Simulation summary

| Compound | Space group | Case | Theory | Remark | Result |
|---|---|---|---|---|---|
| Co<sub>2</sub>Ga<sub>2</sub>Se<sub>5</sub> | P-3m1 | under 4.5 GPa pressure | LDA | - | net magnetization 0.11 μ_B/atom |
| ordered CuIn0.25Ga0.25Al0.5S2 | Amm2, no. 38 | -2% uniaxial strain along [100] | HSE06 | - | calculated E<sub>g</sub>^dir 2.010 eV |
| NbSeTe | - | freestanding sheet, fixed MoSeTe cell | r2SCAN | doubtful | work function 4.95 eV |
| SnSeO | P3<sub>1</sub> | (0001) biaxial strain, ε = -0.5% | PBEsol | - | m<sub>h</sub>* (harmonic average over directions) 1.354 m_0; total energy per atom referenced to zero strain 0.204 meV per atom; mean biaxial stress (tension positive) -0.166 GPa |
| MgAu5Ag2 | I4/mmm | - | WC | - | density of states within about 0.2 eV of the Fermi energy 0.284 states/eV per atom |
| Bi<sub>2</sub>RuFeO<sub>6</sub> | P4/mmm | - | MACE-MPA-0 (machine-learned potential) | - | mean atomic volume 12.5 Å³/atom |
| BaCuAlF<sub>6</sub> | P312 | under 1.5 GPa pressure | PBEsol | - | mean atomic volume 14.7 Å³/atom |
| CaIn<sub>2</sub>GeO<sub>6</sub> | R3 | R3 chemical order, 80% hetero-pairs | RPA@r2SCAN | - | energy per atom referenced to the R-3-ordered phase with 40% unlike pairs -36.45 meV per atom |